First-principles data

Calculations on P on Si's site near Si on Ti's site in TiSi2 [Fddd] (a shortest, b intermediate, c longest) with LAK + defect scattering theory (remark: not checked against measurements; another form has nearly the same energy) yield a residual resistivity in the dilute limit (averaged over directions) of 25.0 μΩ cm per at.%. With r2SCAN + defect scattering theory, we obtain for interstitial O (O_i) in Cu2Al3 [P-3m1] (with one copper atom dislodged from its original site) (remark: not checked against measurements; less reliable, as a host atom has left its site; another form has nearly the same energy) a residual resistivity in the dilute limit (averaged over directions) of 27.2 μΩ cm per at.%, a residual resistivity in the dilute limit (along a) of 25.0 μΩ cm per at.% and a residual resistivity in the dilute limit (along c) of 31.5 μΩ cm per at.%. With r2SCAN + defect scattering theory, we obtain for a defect pair of interstitial O and an Al vacancy (O_i–V_Al) in Al2Sc [Fd-3m] (remark: not checked against measurements) a residual resistivity in the dilute limit of 35.0 μΩ cm per at.%. With r2SCAN + defect scattering theory, we obtain for a defect pair of interstitial Ru and an Al vacancy (Ru_i–V_Al) in Ni2Al3 [P-3m1] (vacancy on the 2d Al site, in a hole beside the vacant site) (remark: not checked against measurements) a residual resistivity in the dilute limit (averaged over directions) of 27.8 μΩ cm per at.%, a residual resistivity in the dilute limit (along a) of 21.3 μΩ cm per at.% and a residual resistivity in the dilute limit (along c) of 40.7 μΩ cm per at.%. With LAK + defect scattering theory, we obtain for interstitial C next to a vacancy of Al in Al3Ta [I4/mmm] (vacancy on the 4d Al site, D022 structure) (remark: not checked against measurements; only the initial slope, as a whole at.% may add far less; spin-orbit coupling would change it) a residual resistivity in the dilute limit (averaged over directions) of 90.1 μΩ cm per at.%. Calculations on Ge on Si's site near Si on Ni's site in NiSi2 [Fm-3m] with LAK + defect scattering theory (remark: not checked against measurements; the real crystal may never be dilute in its defects) yield a residual resistivity in the dilute limit of 17.2 μΩ cm per at.%. With r2SCAN + defect scattering theory, we obtain for a defect pair of interstitial C and a Zr vacancy (C_i–V_Zr) in Al3Zr [Pm-3m] (remark: not checked against measurements) a residual resistivity in the dilute limit of 19.0 μΩ cm per at.%. With r2SCAN + defect scattering theory, we obtain for Ni on Co's site near Co on Si's site in CoSi2 [Fm-3m] (remark: not checked against measurements) a residual resistivity in the dilute limit of 20.9 μΩ cm per at.%.